First-principles data

Task: estimate the transition-state theory on HSE06-D3(BJ)//r2SCAN+rVV10 with a CCSD(T) cluster correction result for the etch step (*O)2Si(CH3)2 + HF(g) + HF(g) → (*O)2SiF(CH3) + CH4(g) + HF(g) (HF replacing CH3, with a second HF as the proton's relay) on amorphous SiO2 with 4.1 Si-CH3 per nm² (at the Si that starts bonded to O at 1.64, O at 1.65, C at 1.84 and C at 1.85 Å, whose 1.85 Å bond breaks, 1.45 nm² cell) (remark: r2SCAN+rVV10 missed its lab check on barriers; may include the release of crowding strain; one patch of a glass that a learned potential made; one site of one small amorphous model).
Answer: log10 of the rate constant in s⁻¹ for passage from the adsorbed state through the TS at 25 °C -26.7, log10 of the rate constant in s⁻¹ for passage from the adsorbed state through the TS at 250 °C -10.3 and log10 of the rate constant in s⁻¹ for passage from the adsorbed state through the TS at 600 °C -1.6

Task: estimate the transition-state theory on r2SCAN+rVV10 result for the reaction Si3H8(g) → SiH(SiH3)2* + H* (dissociative adsorption) at two bonded surface atoms (bare Si and bare Si) on H-covered Si(110) surface, apart from the reacting sites (1.25 nm² slab cell) (remark: this method missed its lab check on barriers).
Answer: common logarithm of the rate constant in s⁻¹ for the adsorbed reactant to cross the barrier at 800 °C 10.9 and common logarithm of the rate constant in s⁻¹ for the adsorbed reactant to cross the barrier at 1000 °C 11.2

Q: What does transition-state theory on rev-vdW-DF2//r2SCAN+rVV10 give for the reaction SiHCl3(g) → SiHCl2* + Cl* (dissociative adsorption; the two halves go to the two atoms of one dimer) at whichever two nearby dimer atoms give the lowest path (bare Ge and bare Ge) on clean Si(001)-2×1, with its top layer of Ge (2.36 nm² cell) (remark: r2SCAN+rVV10 missed its lab check on barriers)?
A: The common logarithm of the rate constant in s⁻¹ for the adsorbed reactant to cross the barrier at 800 °C is 9.9 and the common logarithm of the rate constant in s⁻¹ for the adsorbed reactant to cross the barrier at 1000 °C is 10.2.